DFT results

compound	symmetry	theory	shear elastic modulus [GPa]	elastic modulus (E) [GPa]
trigonal Al2Ti6C	No. 164	r2SCAN	75	189
monoclinic In5As3Se3	No. 8	r2SCAN+rVV10	21	52